DFT results

At the r2SCAN+U+rVV10 level, MnInF3 (P-1) shows a B/G of 3.26, a longitudinal wave speed cL of 3.33 km/s, a sound velocity vT (shear mode) of 1.55 km/s, a mean sound speed of 1.75 km/s, a ΘD of 207 K and a minimum lattice thermal conductivity κ_min of 0.56 W/m·K.

According to DFT-r2SCAN, Ca4Au5In (P4/mmm) has a mean atomic volume of 23 Å³/atom.

According to r2SCAN+rVV10, SnTeSe (Pnma) has a mean atomic volume of 32 Å³/atom.

At the DFT-r2SCAN level, Hf2NiAsP (P63/mmc) shows a rigidity modulus of 85.3 GPa, a Young's modulus of elasticity of 219 GPa, a Poisson's ratio of 0.28, a ρ of 10.7 g/cm³, an inverse volume compressibility of 164 GPa and a Ranganathan–Ostoja-Starzewski anisotropy index of 0.42.

According to DFT-r2SCAN, Ba2Sr2Zn (I4/mmm) has a saturation magnetisation μ_0M_s of 0.026 T and a spin polarization at EF of -28 %.

At the DFT-HSE06 level, K2CeAu2Se4 (C2/m) shows a theoretical direct band gap of 1.04 eV, a theoretical electronic band gap Eg with SOC included of 0.78 eV and a theoretical minimum vertical band gap in the presence of SOC of 0.94 eV.

According to DFT-r2SCAN, Heusler ErPd2Sn has an elastic stiffness constant C11 of 155 GPa, an elastic stiffness constant C12 of 109 GPa and an elastic stiffness constant C44 of 33.5 GPa.

According to r2SCAN+rVV10, Ca2Bi2Se5 (P-3m1) has a valence-band separation Ev1 − Ev2 of 0.64 eV.

According to DFT-r2SCAN, La2Zn4AlSi3 (P-4m2) has a ⟨ε2^inter⟩ (800–2500 nm) of 37.

At the DFT-r2SCAN level, K2RuF5 (C2/m) shows an energy above the ground-state hull of 48 meV/atom, a cohesive energy of the solid of 4.06 eV atom⁻¹ and a ρ of 3.70 g/cm³.

According to DFT-r2SCAN, LaAg2F11 (Ibam) has a me* of 5.80 mₑ.

According to r2SCAN+U+rVV10, ZrVCl6 (P-31c) has an electric field gradient (EFG) Vzz at zirconium nuclei of 0.176 ×10²¹ V/m², an EFG asymmetry parameter η at the Zr site of 0.00, a magnitude of the Zr quadrupole coupling constant of 0.749 MHz, a highest pure quadrupole resonance frequency of zirconium of 0.225 MHz, an electric field gradient (EFG) Vzz at vanadium nuclei of -0.32 ×10²¹ V/m² and an EFG asymmetry parameter η at the V site of 0.00.